Simulation summary

* trigonal diniobium nitride (P3̄1m), Oᵢ diffusion, highest-D direction, (001) in-plane, exposed to H₂O and H₂ each at 1 bar, Henrian behavior and no compound precipitation assumed: PBEsol + harmonic transition-state theory on rescaled r2SCAN geometries and vibrations (remark: not checked against measurements; beyond the dilute limit, so only a formal value) log10 of the permeability in atoms/(m s) (100 °C) -3.2, log10 of the permeability in atoms/(m s) (400 °C) 7.2, log10 of the permeability in atoms/(m s) (800 °C) 12.2
* amorphous mixed oxide of indium, gallium and zinc in the atomic proportions 2:3:1, In atom (bonded to 6 O; 3.48 Å from the defect) at an O vacancy holding two H (charge 0; as two H on metals; the missing O was bonded to 1 In and 2 Ga; nearest metals Ga at 2.0 Å, In at 2.1 Å, Ga at 2.5 Å, In at 3.0 Å and Ga at 3.4 Å): HSE06 on r2SCAN geometries (remark: such values missed their lab check, which had only other elements; a learned potential made the glass; the sign means little, as η is near 1) quadrupole coupling C_Q of ¹¹⁵In 214 MHz
* aluminum nitride, C(N)-Ti(Al) complex, charge -1, spin 1/2, about Cs symmetry, nucleus: Al with 1 C at 1.89 Å and 3 N at 1.90 to 1.91 Å, 3.14 Å from the atom with the most spin, mean of 2 alike: HSE (remark: the isotropic part lacks core polarization) principal ²⁷Al hyperfine value (smallest in size) 5.62 MHz, principal ²⁷Al hyperfine value (middle in size) 5.96 MHz, principal ²⁷Al hyperfine value (largest in size) 8.83 MHz
* 2H polytype of WSe₂ (P63/mmc) with fluorine replacing 6.25% of the selenium (2.0×10²¹ dopant atoms per cm³), 3D bulk layered phase, charge-neutral ordered dopants, undoped r2SCAN+rVV10 cell, dopant site with only a mirror plane (m), no spin-orbit: HSE06 on r2SCAN+rVV10 geometries (remark: not checked against measurements; another form is close in energy, and other methods may prefer it; one dopant per cell can't show mixed charge states) number of free carriers per dopant in the host's bands 0.00
* 4H-silicon carbide, Si(C)-V(C) complex, lowest-energy configuration for each charge state: r²SCAN (remark: not checked against measurements) relaxation volume (charge +2, Fermi level at the valence band top) 14.6 Å³, relaxation volume (charge +2, Fermi level at the conduction band bottom) 15.4 Å³, slope of the formation energy with tensile biaxial strain in the (001) plane (charge +2, Fermi level at the valence band top) -369 meV/%, slope of the formation energy with tensile strain under uniaxial stress along [100] (charge +2, Fermi level at the valence band top, minimum over orientations) -206 meV/%, slope of the formation energy with tensile strain under uniaxial stress along [100] (charge +2, Fermi level at the valence band top, maximum over orientations) -74 meV/%
* inward diffusion of N at the stepped Rh(211) surface, the most weakly bound atom of an adsorbed layer of 5.6 N atoms/nm² (4 per cell), with the others left on the surface, from its most stable site on the surface to that up to 2.15 Å deep: BEEF-vdW on rescaled rev-vdW-DF2 geometries (remark: not checked against measurements; metastable, as a structure with two adatoms bonded lies lower) overall barrier (without zero-point energy) 0.87 eV
* P_In point defect close to the Al₂O₃/InP(001) interface, In-terminated on the InP side, 8.6 Å into the InP from interface 2, the lower cation-terminated (001) face of InP against Al2O3, at a site bonded to 4 P, Fermi level at the VBM of InP, against black P and tetragonal In: HISS (remark: one site in one model; a hybrid's energy for a metal is a doubtful reference; not checked against measurements) formation energy (charge +1) 1.99 eV, formation energy (charge 0) 3.22 eV, formation energy (charge -1) 5.16 eV
* first TS in HF₂⁻-mediated Si-Si bond cleavage of the silicon cluster SiH₂(SiH₃)-SiH₃ in water, 2 further explicit waters, etchant at 1 mol/L, associative path; at this point: Si-F forms: B3LYP-D4/C-PCM Si-Si distance (bond to the leaving group) 2.340 Å, magnitude of the imaginary frequency 94 cm-1, Si-F distance (forming bond) 2.261 Å, angle between the forming bond and the bond to the leaving group 85 degrees
* rhombohedral BTO (R3m), As(O): HSE (remark: not checked against measurements) highest stable charge 7 e
* CuAu-ordered AlGaAs₂, Ce(Al), atomically ordered alloy: HSE distance from the Ce atom to its nearest neighbour, As (charge 0) 2.81 Å, displacement of the Ce atom from the lattice site (charge 0) 0.06 Å
* dissociation of gaseous YCl₂(NiPr₂)⁺ into YCl(NiPr₂) and Cl⁺: ωB97M-V//ωB97X-D3(BJ) (remark: not checked against measurements) dissociation energy at 0 K 11.02 eV
* germanium, B(Ge)-V(Ge) complex, μ_tot(q = -1) = 0 μB, μ_tot(q = -2) = 1 μB: DD-r2SCAN (remark: the spin is unsure; the pair isn't bound at some charges; other motions may carry the capture; depends on the cell's size; such barriers missed their lab check, and real ones can be far lower) Marcus capture barrier (hole capture at charge -2) 0.74 eV